Simulation summary

formula & symmetry & case & theory & average outward displacement of the defect's nearest neighbors [Å] & largest displacement magnitude among host-lattice atoms [Å] \\
\hline
La2PdSi3 & Fmmm & neutral Pd monovacancy (V_Pd), 24-atom cell & r2SCAN & 0.019 & 0.043 \\